Simulation summary

1. C10H5BrO3 (space group P-1): HSE calculated lowest direct bandgap 3.57 eV, calculated E$_g$^SOC 3.50 eV
2. LaMg2TaN4 (space group Pmn21): HSE calculated energy band gap 3.43 eV
3. DyIr2Si2 (space group I4/mmm): r²SCAN imaginary dielectric function ε$_2$ (interband only) at 3 eV 12, imaginary dielectric function ε$_2$ (interband only) at 5 eV 8.9
4. Ni$_5$Cr(PO$_4$)$_6$ (space group R3): r2SCAN+U largest local spin moment inside an integration sphere 1.82 μB